SevenNet-l3i5 (machine-learned potential) gives Pd3CoV3TiSi4 in No. 6 a bulk modulus B_0 of 182 GPa.
DFT-LDA gives CuCo4IrMoW in No. 6 (remark: doubtful: it includes the strain energy of another functional's geometry) a heat of formation of -0.08 eV atom⁻¹.
rVV10 gives a neutral W self-interstitial (W_{i}) in Mo3WSe4Te4 in No. 156 (36-atom cell, from the pure elements) a defect formation enthalpy ΔH_f of 3.47 eV.
GGA-PBEsol predicts that Zn3Ti3N in No. 227 has a unit-cell parameter a of 11.32 Å.
LAK predicts that As substituting for O (next to 5 Mg and 1 Zn) in Mg4ZnO5 in C2/m (1 in 15) (remark: doubtful: it includes the strain energy of another functional's geometry) has a ΔE_sub of 10.35 eV.
r²SCAN predicts that wurtzite aluminum phosphide (remark: doubtful: it includes the strain energy of another functional's geometry) has a heat of formation of -0.74 eV atom⁻¹. Experiment gives AlP (F-43m) a formation enthalpy of -166.5 kJ/mol, or -0.8628 eV/atom (single crystal, 298 K).
GGA-PBE gives NiCo3Rh in No. 44 (remark: doubtful: it includes the strain energy of another functional's geometry) a heat of formation of 0.05 eV atom⁻¹.
GGA-PBEsol predicts that a neutral O-site vacancy (V_{O}) (site 2 of 4) in Nb2YLaO8 in No. 5 (24-atom cell) has an average displacement of first-nearest-neighbor atoms away from the defect site of 0.025 Å and a greatest distance moved by any host atom of 0.132 Å.